Crystal  Space group  Method  Lowest direct exciton binding energy [eV]  Photon energy of the first optically allowed exciton resonance [eV]  Refractive index at 589 nm including excitonic effects
CsGeF3  P21/m, monoclinic  HSE06+BSE  1.633  3.277  1.774
Li2MgCl4  Cmmm  HSE06+BSE  0.682  6.618  1.838
Ca3Al2GaSi2NbO14  C2, monoclinic  HSE06+BSE  1.518  4.050  1.895
LiCN (lithium cyanide)  Pnma, orthorhombic  HSE06+BSE  3.515  3.953  1.520